DFT results

a-InGaZnO4 obtained at a quenching rate of 3 K ps⁻¹, O atom (bonded to 2 Ga and 2 Zn; 2.78 Å from the defect) at an O vacancy holding two H (charge +2; as one H on metal and a hydroxyl; the missing O was bonded to 1 In, 1 Ga and 2 Zn; nearest metals Ga at 1.9 Å, Zn at 2.1 Å, Zn at 2.5 Å, In at 2.6 Å and Ga at 3.5 Å) by r²SCAN (remark: not checked against measurements; a learned potential made the glass; includes a lasting rearrangement of the glass; without the cell's charged background, about 0.2 eV higher per unit of positive charge; with the core hole its sign may differ) → initial-state ΔBE(O 1s) vs. the O mean in the defect-free film -0.41 eV, O 1s binding energy shift in the initial-state approximation, relative to the same atom without the defect 0.34 eV